Calculated properties

HSE run on CuLuKS3 (Cmcm, #63) finished: calculated bandgap energy = 0.32 eV
HSE run on CuZnS2O8 (C2/m, #12) finished: calculated bandgap energy = 3.40 eV
HSE run on Ac2NHTe (I-4m2, #119) finished: calculated bandgap energy = 1.47 eV
HSE run on ReKF5 (C2/c, #15) finished: calculated bandgap energy = 3.28 eV
HSE run on TiFeF6 (P-1, #2) finished: calculated bandgap energy = 2.21 eV
r2SCAN+rVV10 run on PuGdCl6 (C2, #5) finished: calculated bandgap energy = 1.06 eV
HSE run on WVTe4 (Cm, #8) finished: calculated bandgap energy = 0.00 eV
HSE run on ScLi4F7 (F-43m, #216) finished: calculated bandgap energy = 9.63 eV
r²SCAN run on ReSrKH9 (Pnma, #62) finished: calculated bandgap energy = 0.00 eV
HSE run on CaAgCoF6 (Cc) finished: calculated bandgap energy = 2.17 eV
HSE run on Fe3NbV2(PO4)6 (R3) finished: calculated bandgap energy = 1.60 eV
HSE run on BaPd2AuP (P4/nmm) finished: calculated bandgap energy = 0.00 eV